compound  symmetry  system  theory  remark  result
Co2Ga2Sn  P-3m1  Si substituting for Ga, 25% Si  revTPSS  -  N(E) within ~0.4 eV of E<sub>F</sub> 0.589 states/eV per atom
Co<sub>4</sub>Cu  No. 187  Ag substituting for Cu (AgCu), 25% Ag  HISS  doubtful: the cell isn't fully relaxed  N(E) within ~0.4 eV of E<sub>F</sub> 0.298 states/eV per atom; spin polarization P close to the Fermi level -25.53 %; total spin moment m<sub>s</sub> of the cell 30.4 μ_B; maximum atom-resolved spin moment 2.201 μ_B
CaPd6Cu6  C2/m  neutral Pd vacancy (site 1 of 3), 26-atom cell  HSE03  -  N(E) within ~0.4 eV of E<sub>F</sub> 0.231 states/eV per atom
Pd<sub>7</sub>Cu<sub>3</sub>  No. 12  -  PBEsol  -  N(E) within ~0.4 eV of E<sub>F</sub> 1.041 states/eV per atom
Zr3NiIrPdAl3  P-6  -  LDA  -  N(E) within ~0.4 eV of E<sub>F</sub> 0.477 states/eV per atom
MgRh<sub>2</sub>Si  No. 63  neutral vacancy on the Mg sublattice (VMg), 24-atom cell  r2SCAN  -  N(E) within ~0.4 eV of E<sub>F</sub> 0.530 states/eV per atom
Mo12PtGe3  Pmmm  -  HSE06  -  N(E) within ~0.4 eV of E<sub>F</sub> 0.414 states/eV per atom
YbIr2  Fd-3m  -  optB88-vdW  -  N(E) within ~0.4 eV of E<sub>F</sub> 0.885 states/eV per atom
Zr<sub>9</sub>Mo<sub>3</sub>PdRh<sub>5</sub>  No. 162  close pair  HSE03  -  N(E) within ~0.4 eV of E<sub>F</sub> 0.501 states/eV per atom
Ta<sub>2</sub>NbW<sub>3</sub>C<sub>6</sub>  No. 8  -  PBEsol  -  N(E) within ~0.4 eV of E<sub>F</sub> 0.510 states/eV per atom
La<sub>2</sub>Pt<sub>3</sub>Al<sub>4</sub>Sn  No. 115  neutral Al-on-Pt antisite defect (AlPt) (4-fold site), 30-atom cell  rev-vdW-DF2  -  N(E) within ~0.4 eV of E<sub>F</sub> 0.537 states/eV per atom
Nb<sub>3</sub>S<sub>4</sub>  No. 176  Te substituting for S (TeS) (6-fold site), 1 in 16  HSE12s  -  N(E) within ~0.4 eV of E<sub>F</sub> 0.327 states/eV per atom